First-principles data

HfZrN$_2$ (P-3m1, #164), P-3m1 ordered phase, 12% dissimilar pairs by WC (remark: doubtful: it includes the strain energy of another functional's geometry) → total-energy difference E − E(ordered P3m1) 1.146 meV atom⁻¹
ZrNbN$_2$ (R-3m, #166) by PET-MAD-S 1.6 (machine-learned potential) → total-energy difference E − E(ordered P3m1) 11.27 meV atom⁻¹
InGaSb2 (P1), Cm order with 58% unlike pairs by PET-MAD-S 1.6+D3(BJ) (machine-learned potential) → total-energy difference E − E(ordered P3m1) -3.598 meV atom⁻¹
Ga4Te3Se (P-3m1), P-3m1 order with 0% unlike pairs by PET-MAD-S 1.6+D3(BJ) (machine-learned potential) → total-energy difference E − E(ordered P3m1) 0.884 meV atom⁻¹
Mo2SSe3 (P-6m2) by DFT-LDA (remark: doubtful: it includes the strain energy of another functional's geometry) → total-energy difference E − E(ordered P3m1) 3.332 meV atom⁻¹
W2S3Se (P-6m2), P-6m2 order with 20% unlike pairs by DFT-LDA (remark: doubtful: it includes the strain energy of another functional's geometry) → total-energy difference E − E(ordered P3m1) 0.855 meV atom⁻¹
VTaNbC$_3$ (P-3m1, #164), P-3m1 ordered phase, 0% dissimilar pairs by rSCAN (remark: doubtful: it includes the strain energy of another functional's geometry) → total-energy difference E − E(ordered P3m1) 9.534 meV atom⁻¹
MgZnO$_2$ (Pmn2$_1$, #31) by MACE-MPA-0 (machine-learned potential) → total-energy difference E − E(ordered P3m1) -0.266 meV atom⁻¹
Zr$_2$CN (P-3m1, #164) by DFT (PBEsol) (remark: doubtful: it includes the strain energy of another functional's geometry) → total-energy difference E − E(ordered P3m1) 15.61 meV atom⁻¹
MoSSe (P-3m1) by DFT (PBE) (remark: doubtful: it includes the strain energy of another functional's geometry) → total-energy difference E − E(ordered P3m1) -0.726 meV atom⁻¹
YScInN$_3$ (P-3m1, #164), P-3m1 ordered phase, 33% dissimilar pairs by revPBE (remark: doubtful: it includes the strain energy of another functional's geometry) → total-energy difference E − E(ordered P3m1) 0.470 meV atom⁻¹
NaAgCl$_2$ (P-3m1, #164) by WC (remark: doubtful: it includes the strain energy of another functional's geometry) → total-energy difference E − E(ordered P3m1) -2.470 meV atom⁻¹
Hf3Zr5N8 (P-6m2), P-6m2 order with 12% unlike pairs by MACE-MPA-0 (machine-learned potential) → total-energy difference E − E(ordered P3m1) 2.345 meV atom⁻¹
WTeMoO$_9$ (P-3m1, #164), P-3m1 ordered phase, 100% dissimilar pairs by optB86b-vdW (remark: doubtful: it includes the strain energy of another functional's geometry) → total-energy difference E − E(ordered P3m1) -0.024 meV atom⁻¹
WSSe (P-3m1, #164), P-3m1 ordered phase, 10% dissimilar pairs by DFT-LDA (remark: doubtful: it includes the strain energy of another functional's geometry) → total-energy difference E − E(ordered P3m1) -0.283 meV atom⁻¹
AlGaAs$_2$ (Cc, #9) by PET-MAD-S 1.6 (machine-learned potential) → total-energy difference E − E(ordered P3m1) 1.014 meV atom⁻¹
YInAlN$_3$ (P-3m1, #164), P-3m1 ordered phase, 33% dissimilar pairs by PBE0 (remark: doubtful: it includes the strain energy of another functional's geometry) → total-energy difference E − E(ordered P3m1) 1.757 meV atom⁻¹
Zn$_2$SeTe (Pmc2$_1$, #26), Pm ordered phase, 67% dissimilar pairs by DFT-LDA → total-energy difference E − E(ordered P3m1) -14.51 meV atom⁻¹
Ga$_5$Al$_3$N$_8$ (Cm, #8), Cm ordered phase, 58% dissimilar pairs by DFT-LDA (remark: doubtful: it includes the strain energy of another functional's geometry) → total-energy difference E − E(ordered P3m1) -3.441 meV atom⁻¹
Ge$_2$InSbTe$_5$ (P-3m1, #164), P-3m1 ordered phase, 33% dissimilar pairs by SevenNet-0 (machine-learned potential) (remark: doubtful: it includes the strain energy of another functional's geometry) → total-energy difference E − E(ordered P3m1) -0.282 meV atom⁻¹
Ti$_2$SSe$_3$ (P-3m1, #164), P-3m1 ordered phase, 25% dissimilar pairs by r2SCAN+rVV10 (remark: doubtful: it includes the strain energy of another functional's geometry) → total-energy difference E − E(ordered P3m1) -0.329 meV atom⁻¹
Cd2Zn2Se2TeS (P31m) by DFT (PBEsol) → total-energy difference E − E(ordered P3m1) -13.19 meV atom⁻¹, hole eff. mass (directional harmonic avg.) 0.244 mₑ
Sn$_2$SSe$_3$ (P-3m1, #164), P-3m1 ordered phase, 12% dissimilar pairs by r2SCAN meta-GGA (remark: doubtful: it includes the strain energy of another functional's geometry) → total-energy difference E − E(ordered P3m1) -0.100 meV atom⁻¹
Sn$_3$S$_2$Se$_4$ (P-3m1, #164), P-3m1 ordered phase, 33% dissimilar pairs by HSE06 hybrid DFT (remark: doubtful: it includes the strain energy of another functional's geometry) → total-energy difference E − E(ordered P3m1) 0.354 meV atom⁻¹
TiNbVN$_3$ (P-6m2, #187), P-6m2 ordered phase, 0% dissimilar pairs by DFT (PBEsol) (remark: doubtful: it includes the strain energy of another functional's geometry) → total-energy difference E − E(ordered P3m1) 8.753 meV atom⁻¹
AlSb$_2$PTe$_5$ (P-3m1, #164), P-3m1 ordered phase, 33% dissimilar pairs by MACE-MPA-0 (machine-learned potential) (remark: doubtful: it includes the strain energy of another functional's geometry) → total-energy difference E − E(ordered P3m1) 0.082 meV atom⁻¹
InGaP$_2$ (Pmn2$_1$, #31), Pm ordered phase, 50% dissimilar pairs by SevenNet-0+D3(BJ) (machine-learned potential) → total-energy difference E − E(ordered P3m1) -12.42 meV atom⁻¹
Hf$_2$ZrMoN$_4$ (P-6m2, #187), P-6m2 ordered phase, 0% dissimilar pairs by PET-OMAD-S (machine-learned potential) → total-energy difference E − E(ordered P3m1) -0.047 meV atom⁻¹
RuCoPtSi6 (P-3m1), P-3m1 order with 33% unlike pairs by revPBE (remark: doubtful: it includes the strain energy of another functional's geometry) → total-energy difference E − E(ordered P3m1) 0.846 meV atom⁻¹
Al$_4$SeS$_3$ (P-3m1, #164), P-3m1 ordered phase, 17% dissimilar pairs by r2SCAN meta-GGA (remark: doubtful: it includes the strain energy of another functional's geometry) → total-energy difference E − E(ordered P3m1) 0.005 meV atom⁻¹
In4Se3S (P-3m1), P-3m1 order with 17% unlike pairs by PBE+D3 (remark: doubtful: it includes the strain energy of another functional's geometry) → total-energy difference E − E(ordered P3m1) 0.064 meV atom⁻¹
NbSSe (P-6m2, #187), P-6m2 ordered phase, 35% dissimilar pairs by PBE+D3(BJ) → total-energy difference E − E(ordered P3m1) 0.291 meV atom⁻¹